Simulation summary

Formula	Space group	System	Method	Remark	Result
In3AsSb2	Imm2	-	r2SCAN+D3(BJ)-ATM	-	V/N 32.5 A^3/atom
hexagonal Sc5GaN6	P-6m2, #187	-	DFT-r2SCAN	-	average electron effective mass 0.56 m0
tetragonal CdSnS2	P4/nmm, #129	-	RPBE	-	N(E) within ~0.2 eV of E_F 0.210 states/eV per atom
monoclinic ordered IrGe0.5Si0.5	P21, #4	+1.5% biaxial strain in (001), no Poisson relaxation	DFT-PBE	-	E_strained − E_unstrained 8.856 meV per atom; average in-plane normal stress (+ tensile, − compressive) 6.705 GPa
rhombohedral ordered LiTa0.5Nb0.5O3	R-3, #148	uniaxially strained by -1.5% along [11-20]	DFT-PBE	-	V/N 10.8 A^3/atom
cubic K3BiCl6	Fm-3m, #225	-	DFT-r2SCAN	-	reciprocal of the direction-averaged inverse hole effective mass 1.638 m0
trigonal Ta3MoS7Se	P3m1, #156	-	SCAN	doubtful: it includes the strain energy of another functional's geometry	E_form -1.09 eV per atom
trigonal ordered W0.5Mo0.5Te2	P-3m1, #164	-	HSE06@PBE	-	calculated E_g (direct) 1.341 eV